| Formula | Symmetry | System | Theory | Result |
|---|---|---|---|---|
| Al2Ge2O7 | C2/c | interstitial C | the study of a defect (r²SCAN, against HSE06's band edges) | defect's formation energy in mid-gap, under the growth that favours it 3.63 eV; interstitial's formation energy in mid-gap, from its element 3.63 eV |
| GaAl3Sb4 | P-43m, cubic | Pd_Al | the study of a defect (r²SCAN+rVV10, against HSE06's band edges) | defect's formation energy in mid-gap, under the growth that favours it 2.42 eV |
| B4C | Cm | interstitial Pd | the study of a defect (r²SCAN, against HSE06's band edges) | defect's formation energy in mid-gap, under the growth that favours it 6.15 eV; interstitial's formation energy in mid-gap, from its element 5.81 eV |
| niobium iron antimonide | F-43m, cubic | Zr_Nb | the study of a defect (r²SCAN+rVV10, against HSE06's band edges) | defect's formation energy in mid-gap, under the growth that favours it 0.35 eV |
| monoclinic AlNbO4 | C2/m | Mn on Al's site | the study of a defect (r²SCAN, against HSE06's band edges) | defect's formation energy in mid-gap, under the growth that favours it -0.14 eV |
| polar orthorhombic zirconium dioxide | - | Bi_Zr | the study of a defect (r²SCAN, against HSE06's band edges) | defect's formation energy in mid-gap, under the growth that favours it 0.51 eV; defect's formation energy in mid-gap on its cheapest site, under the growth that favours it 0.51 eV |
| 4H-SiC | P63mc | W on Si's site | the study of a defect (r²SCAN, against HSE06's band edges) | defect's formation energy in mid-gap, under the growth that favours it 4.12 eV; defect's formation energy in mid-gap on its cheapest site, under the growth that favours it 4.12 eV |
| Ge4TeSe3 | Pmn21 | Bi on Te's site | the study of a defect (r²SCAN+rVV10, against HSE06's band edges) | defect's formation energy in mid-gap, under the growth that favours it 1.29 eV; defect's formation energy in mid-gap on its cheapest site, under the growth that favours it 1.29 eV |
| HoSeBr | Pmmn, orthorhombic | O_i | the study of a defect (r²SCAN+rVV10, against HSE06's band edges) | defect's formation energy in mid-gap, under the growth that favours it 2.11 eV |
| Ca6Sn2O | Fm-3m, cubic | N_i | the study of a defect (r²SCAN, against HSE06's band edges) | defect's formation energy in mid-gap, under the growth that favours it -0.44 eV; interstitial's formation energy in mid-gap, from its element -3.74 eV |
| Cd5ZnO6 | C2/m, monoclinic | Ga_i | the study of a defect (r²SCAN, against HSE06's band edges) | defect's formation energy in mid-gap, under the growth that favours it -0.55 eV; interstitial's formation energy in mid-gap, from its element -2.18 eV |
| Al2GeS | I-42d, tetragonal | v_S | the study of a defect (r²SCAN, against HSE06's band edges) | defect's formation energy in mid-gap, under the growth that favours it 2.11 eV |
| CaMgTi2O6 | R3, rhombohedral | F_i | the study of a defect (r²SCAN, against HSE06's band edges) | defect's formation energy in mid-gap, under the growth that favours it 2.36 eV; interstitial's formation energy in mid-gap, from its element -0.96 eV |
| monoclinic calcium gallate | - | Pd_Ga | the study of a defect (r²SCAN, against HSE06's band edges) | defect's formation energy in mid-gap, under the growth that favours it 1.97 eV |
| Ba3Mo2O9 | R-3c, rhombohedral | Na_i | the study of a defect (r²SCAN, against HSE06's band edges, with one trapped carrier's self-interaction removed) | defect's formation energy in mid-gap, under the growth that favours it 1.57 eV; interstitial's formation energy in mid-gap, from its element 0.31 eV |
| moganite-type AlPO4 | P2/c | interstitial F | the study of a defect (r²SCAN, against HSE06's band edges, with one trapped carrier's self-interaction removed) | defect's formation energy in mid-gap, under the growth that favours it 0.40 eV; interstitial's formation energy in mid-gap, from its element -2.27 eV |